Simulation summary

decomposition of adsorbed CHCHCHC to adsorbed CHCHCH and adsorbed atomic carbon on the Rh(100) surface by harmonic transition-state theory on optB88-vdW//rev-vdW-DF2 (remark: the same calculation in rev-vdW-DF2 missed its lab check on barriers) → base-10 logarithm of the forward reaction rate constant in s⁻¹ at 200 °C 5.2, base-10 logarithm of the forward reaction rate constant in s⁻¹ at 300 °C 6.6, base-10 logarithm of the forward reaction rate constant in s⁻¹ at 400 °C 7.5, log₁₀(k_−1/s⁻¹), reverse step, per site with θ = 1 for each reacting adsorbate, T = 300 °C 1.0
reaction Ru(CH3)Cp(CO)2* → Ru(CH3)(CO)2* + (Cp)* on Ru(0001) precovered with 6.3 CH3 per nm², 1.59 nm² of surface per periodic cell by harmonic transition-state theory on r²SCAN+rVV10//rev-vdW-DF2 (remark: the same calculation in rev-vdW-DF2 missed its lab check on clean surfaces' barriers; the layer rearranges into a higher form than its reference, and a lower one may exist; the search may have missed a lower arrangement of the layer; a lower path may have been missed; only an estimate, as no saddle converged; may be too fast, as any rise to the separated fragments isn't counted) → base-10 logarithm of the forward reaction rate constant in s⁻¹ at 200 °C -8.4, base-10 logarithm of the forward reaction rate constant in s⁻¹ at 300 °C -4.5, base-10 logarithm of the forward reaction rate constant in s⁻¹ at 400 °C -1.7, decadic logarithm of the reactive sticking coefficient at 300 °C in the absence of blocking by the layer -10.5
the reaction Ni(acac)2* → Ni(acac)* + acac* on Al/Ni-terminated NiAl(110) precovered with 7.3 CH3 per nm², 1.64 nm² cell, acac: acetylacetonate by harmonic transition-state theory on optB88-vdW//rev-vdW-DF2 (remark: the same calculation in rev-vdW-DF2 missed its lab check on clean surfaces' barriers; the layer rearranges into a higher form than its reference, and a lower one may exist; getting through the layer probably has a higher barrier; DFT didn't follow the whole path; may be too fast, as any rise to the separated fragments isn't counted) → base-10 logarithm of the forward reaction rate constant in s⁻¹ at 200 °C 9.9, base-10 logarithm of the forward reaction rate constant in s⁻¹ at 300 °C 10.4, base-10 logarithm of the forward reaction rate constant in s⁻¹ at 400 °C 10.7, decadic logarithm of the reactive sticking coefficient at 300 °C in the absence of blocking by the layer 0.0
reaction HfCp2Cl2* → Hf(cyclo[CCHCHCHCH])CpCl2* + H* on Si-terminated HfSi(210) (axes b < c < a) by harmonic transition-state theory on RPBE//rev-vdW-DF2 → base-10 logarithm of the forward reaction rate constant in s⁻¹ at 200 °C 3.0, base-10 logarithm of the forward reaction rate constant in s⁻¹ at 300 °C 4.7, base-10 logarithm of the forward reaction rate constant in s⁻¹ at 400 °C 5.8, log10 of the reaction probability per gas-surface collision at 300 °C -12.1
the reaction CH3OH* → CH3* + OH* on Ir(211) precovered with 1.6 (EtCp) per nm², 1.82 nm² cell by harmonic transition-state theory on RPBE//rev-vdW-DF2 → base-10 logarithm of the forward reaction rate constant in s⁻¹ at 200 °C -3.3, base-10 logarithm of the forward reaction rate constant in s⁻¹ at 300 °C -0.5, base-10 logarithm of the forward reaction rate constant in s⁻¹ at 400 °C 1.5, log₁₀(k_−1/s⁻¹), reverse step, per site with θ = 1 for each reacting adsorbate, T = 300 °C -10.1, decadic logarithm of the reactive sticking coefficient at 300 °C in the absence of blocking by the layer -16.6
the reaction Mo(PF3)2* → Mo(PF3)* + PF3* on Mo/N-terminated β-Mo2N(001) by harmonic transition-state theory on optB88-vdW//rev-vdW-DF2 (remark: the same calculation in rev-vdW-DF2 missed its lab check on barriers; the barrier may be far too high, as the path may not begin at the reactant's lowest pose; no saddle, as the path falls straight to the products) → base-10 logarithm of the forward reaction rate constant in s⁻¹ at 200 °C 4.8, base-10 logarithm of the forward reaction rate constant in s⁻¹ at 300 °C 6.3, base-10 logarithm of the forward reaction rate constant in s⁻¹ at 400 °C 7.3, log₁₀(k_−1/s⁻¹), reverse step, per site with θ = 1 for each reacting adsorbate, T = 300 °C 8.6
the reaction CH3OH* → CH3O* + H* on Mo(321) precovered with 3.0 (CH3)3CN per nm², 1.67 nm² cell by harmonic transition-state theory on RPBE//rev-vdW-DF2 (remark: the layer has a lower arrangement that the search missed; the search may have missed a lower arrangement of the layer) → base-10 logarithm of the forward reaction rate constant in s⁻¹ at 200 °C 10.7, base-10 logarithm of the forward reaction rate constant in s⁻¹ at 300 °C 11.2, base-10 logarithm of the forward reaction rate constant in s⁻¹ at 400 °C 11.6, log₁₀(k_−1/s⁻¹), reverse step, per site with θ = 1 for each reacting adsorbate, T = 300 °C -3.4
reaction NiCp2* → Ni(Cp)* + (Cp)* on Ni/Si-terminated NiSi(111) precovered with 2.6 H per nm², 1.54 nm² of surface per periodic cell by harmonic transition-state theory on optB88-vdW//rev-vdW-DF2 (remark: the same calculation in rev-vdW-DF2 missed its lab check on clean surfaces' barriers; DFT didn't follow the whole path; may be too fast, as any rise to the separated fragments isn't counted) → base-10 logarithm of the forward reaction rate constant in s⁻¹ at 200 °C -1.6, base-10 logarithm of the forward reaction rate constant in s⁻¹ at 300 °C 1.1, base-10 logarithm of the forward reaction rate constant in s⁻¹ at 400 °C 3.0
CCO* dissociation into CO* and C* on the Al/Ru-terminated RuAl(110) surface by harmonic transition-state theory on r²SCAN+rVV10//rev-vdW-DF2 (remark: the same calculation in rev-vdW-DF2 missed its lab check on barriers; the slab's lower magnetic state isn't used) → base-10 logarithm of the forward reaction rate constant in s⁻¹ at 200 °C 10.3, base-10 logarithm of the forward reaction rate constant in s⁻¹ at 300 °C 10.8, base-10 logarithm of the forward reaction rate constant in s⁻¹ at 400 °C 11.2, log₁₀(k_−1/s⁻¹), reverse step, per site with θ = 1 for each reacting adsorbate, T = 300 °C -1.3